DFT results

DFT (r2SCAN) gives Pb2RuNbO6 (space group P4/mbm) (remark: doubtful: it includes the strain energy of another functional's geometry) an E_form of -1.77 eV per atom.